According to HSE06 hybrid DFT, a (1 0 0)-oriented Ta3W3Mo2 surface (Immm) (8.0 Å thick) has a vacuum work function of 3.98 eV.
At the r2SCAN meta-GGA level, Zr2PtPdCu2In2 (P-4m2) shows a lattice parameter a of 4.587 Å and a lattice parameter c of 6.532 Å.
According to optPBE-vdW, Nb4CrN5 (I4/m) has a calculated VBM–CBM gap of 0.00 eV.
According to DFT-LDA, PoI4 (C2/c) has a calculated maximum gap around the Fermi energy of 1.044 eV and a calculated energy of the lowest unoccupied state relative to the highest occupied state of 1.044 eV.
According to HSE06 hybrid DFT, a (1 0 0)-oriented TaMo10 surface (C2/m) (16.8 Å thick) has a calculated VBM–CBM gap of 0.00 eV.
At the DFT-LDA level, Bi2InSb3Te9 (P3m1) shows a calculated energy of the lowest unoccupied state relative to the highest occupied state of 0.089 eV.
At the HSE06 hybrid DFT level, a neutral gallium vacancy defect (site 4 of 5) in Ga5AlAs3Sb3 (Cm) (36-atom supercell) shows a calculated maximum gap around the Fermi energy of 0.783 eV and a calculated energy of the lowest unoccupied state relative to the highest occupied state of 0.000 eV.
According to DFT (PBEsol), the (100) surface of PbTe3 (P4/nmm) (13.4 Å film) has a mean density of states in a window of roughly ±0.2 eV centred on E_F of 0.203 states/eV per atom.
At the r2SCAN meta-GGA level, the (100) surface of SrMgSi (Pnma) (15.5 Å film) shows a VBM depth below vacuum of 4.28 eV.
According to HSE06 hybrid DFT, the (100) surface of ScPt2Si2 (P4/nmm) (5.8 Å film) has a calculated VBM–CBM gap of 0.00 eV.
According to HSE06 hybrid DFT, a (11-20)-oriented InAlBP3 surface (P3m1) (3.7 Å thick) has a VBM depth below vacuum of 6.04 eV.
According to HSE06 hybrid DFT, a substitutional arsenic impurity at the oxygen site (site 1 of 5) in BaMgTe2O7 (Ama2) (sublattice concentration 1/28) has a lattice parameter a of 5.636 Å, a lattice parameter b of 15.77 Å, a lattice parameter c of 7.307 Å, a mean dopant-site bond length (CN = 2) of 2.547 Å and a per-atom volume change ΔV/V_0 of 3.824 %.